DFT results

hexagonal CaPt4Al6 (P-6m2), Pt_Ca^× center, 66-atom cell / r2SCAN+SOC / density of states within about 0.4 eV of the Fermi level 0.365 states/eV per atom
tetragonal RuCo2Ni3Al6 (I4mm), V_Co^× center (14-fold site), 24-atom cell / DFT-PBEsol / density of states within about 0.4 eV of the Fermi level 0.478 states/eV per atom / net spin moment of the cell 0.000 μB / largest spin moment on one atom 0.000 μB
tetragonal Hf4AlP (I422), Nb_Hf center, 1 in 16 / r2SCAN+SOC / density of states within about 0.4 eV of the Fermi level 0.416 states/eV per atom
rhombohedral Nb3W (R-3m), V_W^× center, 32-atom cell / hybrid DFT (HSE06) / density of states within about 0.4 eV of the Fermi level 0.921 states/eV per atom
tetragonal Pt6PdSn (P4/mmm), Sn_Pd^× center, 32-atom cell / MS-B86bl / density of states within about 0.4 eV of the Fermi level 0.939 states/eV per atom
tetragonal Y3ScIr4 (P4/mmm), V_Sc^× center, 32-atom cell / DFT (r2SCAN) (remark: doubtful) / density of states within about 0.4 eV of the Fermi level 0.352 states/eV per atom
monoclinic Zr3SiGe2 (C2/c) / hybrid DFT (HSE06) / density of states within about 0.4 eV of the Fermi level 0.276 states/eV per atom
stannite-type copper manganese tin selenide, Sb_Sn center, 1 in 4 / DFT-PBEsol / density of states within about 0.4 eV of the Fermi level 0.272 states/eV per atom / spin polarisation near the Fermi level 22.13 % / net spin moment of the cell 17.97 μB / largest spin moment on one atom 3.962 μB
tetragonal MnFe8Co3Ni4 (P4mm) / DFT (r2SCAN) / density of states within about 0.4 eV of the Fermi level 0.734 states/eV per atom / spin polarisation near the Fermi level -50.23 % / largest spin moment on one atom 2.914 μB
tetragonal CoCuSn4 (P4/mmm), Ni_Cu center, 1 in 4 / r2SCAN+rVV10 / density of states within about 0.4 eV of the Fermi level 0.397 states/eV per atom
monoclinic LaHfNbN3 (P21/m) / HISS / density of states within about 0.4 eV of the Fermi level 0.238 states/eV per atom
rhombohedral Mg7Sc7P2Se12 (R3), close pair / DFT-PBEsol / density of states within about 0.4 eV of the Fermi level 0.480 states/eV per atom
La6Sc3Pd2Ir10Sb9 (C222), close pair / hybrid DFT (HSE06) / density of states within about 0.4 eV of the Fermi level 0.463 states/eV per atom
rhombohedral Co2Pd3 (R-3m), V_Pd^× center (next to 3 Co and 9 Pd), 35-atom cell / r2SCAN+rVV10 (remark: doubtful: the cells may differ in a second way, such as a distortion that only some of them made, so their differences needn't come from the stated change) / density of states within about 0.4 eV of the Fermi level 0.968 states/eV per atom / spin polarisation near the Fermi level -52.20 %
monoclinic MgNb3O8 (Cm), Cl_O center (site 2 of 8), 6.25% Cl / DFT-PBEsol / density of states within about 0.4 eV of the Fermi level 0.415 states/eV per atom
rhombohedral Pd6AuSn12 (R-3), Au_Pd^× center, 38-atom cell / hybrid DFT (HSE06) (remark: doubtful) / density of states within about 0.4 eV of the Fermi level 0.421 states/eV per atom
Hf3TaSb4 (R3) / DFT-PBEsol / density of states within about 0.4 eV of the Fermi level 0.391 states/eV per atom / shear modulus (Hill average) 66.60 GPa / Young's modulus (Hill average) 170.7 GPa / highest zone-centre vibration of the computed cell 207.1 cm⁻¹ / Poisson's ratio (Hill average) 0.282 / longitudinal speed of sound in a polycrystal 4.284 km/s
monoclinic Ti4Zn2AlGa5 (Cm) / hybrid DFT (HSE06) / density of states within about 0.4 eV of the Fermi level 0.311 states/eV per atom / energy of mixing from Ti2ZnAl3 and Ti2ZnGa3 in the Cmmm structure -2.716 meV/atom
hexagonal ZrTa2AlC2 (P63/mmc), V_Al^× center, 48-atom cell / r2SCAN+D3(BJ)-ATM (remark: doubtful: the average over energy may be far from the value at the Fermi level itself, and can even change the other way) / density of states within about 0.4 eV of the Fermi level 0.318 states/eV per atom
triclinic SnGe3 (P-1), P_Sn center (next to 2 Ge and 2 Sn), 1 in 8 / hybrid DFT (HSE06) / density of states within about 0.4 eV of the Fermi level 0.141 states/eV per atom
tetragonal CaLa2SbN (P4/mmm) / DFT-PBEsol / density of states within about 0.4 eV of the Fermi level 0.668 states/eV per atom
Mg3Y4Ga (P4/mmm), In substituting for Mg (next to 6 Mg and 8 Y), 1 in 12 / hybrid DFT (HSE06) / density of states within about 0.4 eV of the Fermi level 0.632 states/eV per atom
tetragonal CrFe2AlC (P4/mmm), Os_Fe center, 1 in 12 / HSE12 / density of states within about 0.4 eV of the Fermi level 0.214 states/eV per atom / spin polarisation near the Fermi level -15.54 % / net spin moment of the cell 41.83 μB / largest spin moment on one atom 2.877 μB
rhombohedral Rh3S8 (R-3), V_S^× center (3-fold site), 33-atom cell / DFT (r2SCAN) / density of states within about 0.4 eV of the Fermi level 0.290 states/eV per atom
tetragonal TaIr2Ga (P4/mmm), V_Ta^× center, 32-atom cell / DFT-PBEsol / density of states within about 0.4 eV of the Fermi level 0.449 states/eV per atom
hexagonal Ni3Pt (P63/mmc) / DFT (LDA) / density of states within about 0.4 eV of the Fermi level 1.726 states/eV per atom / spin polarisation near the Fermi level -51.16 % / largest spin moment on one atom 0.662 μB
In (I4/mmm), Ni substituting for In, 1 in 32 / DFT-PBEsol / density of states within about 0.4 eV of the Fermi level 0.457 states/eV per atom
orthorhombic W7Mo5 (Cmmm), V_W^× center (site 3 of 3), 24-atom cell / WC / density of states within about 0.4 eV of the Fermi level 0.602 states/eV per atom
tetragonal dihafnium silicide (Hf2Si) (I4/mcm), Ta_Hf center, 1 in 16 / OFR2 / density of states within about 0.4 eV of the Fermi level 0.426 states/eV per atom
tetragonal Mg5RhCu4 (P4/mmm) / DFT (r2SCAN) / density of states within about 0.4 eV of the Fermi level 0.294 states/eV per atom
YFe4As2 (P42/mnm) / DFT (r2SCAN) / density of states within about 0.4 eV of the Fermi level 0.471 states/eV per atom / spin polarisation near the Fermi level -57.28 % / largest spin moment on one atom 2.811 μB
tetragonal Ir3NiSi2 (P-4m2), V_Ir^× center (site 3 of 3), 24-atom cell / r2SCAN+rVV10 / density of states within about 0.4 eV of the Fermi level 0.563 states/eV per atom